Si(001)-(2×1):H surface, band of the twist of BH2 bonded to Ge and Si (mixed with the Ge-B stretch of BH2 bonded to Ge and Si; the higher in wavenumber of 2 such; one mode per cell) at the reacting site after the step BH3(g) + H* → BH2* + H2(g) (at a surface Ge atom next to Si), cell area 2.4 nm² by PBEsol (remark: the product may have lower forms) -> wave number (harmonic) 615 cm-1
amorphous SiO2 with 4.1 OH per nm², band of the symmetric C-H stretch of CH2 bonded to C and N (mixed with the symmetric C-H stretch of CH3 bonded to N; 2 modes per cell) at the reacting site before the step O-H* + O-Hf(NEtMe)3* → (O)2Hf(NEtMe)2* + HNEtMe (earlier: Hf(NEtMe)4 binds at O-H and loses NEtMe as HNEtMe), 1.5 nm² cell by rev-vdW-DF2 (remark: such values missed their lab check in r2SCAN+rVV10; one small patch, and a learned potential made the glass) -> intensity-weighted band center in the harmonic approximation 2856 cm-1